Calculated properties

ordered Cd0.5Hg0.5S0.5Te0.5 in R3m, #160 by MACE-MPA-0 (machine-learned potential) -> frequency of the lowest Γ-point optical mode (negative values denote imaginary frequencies) 22.96 1/cm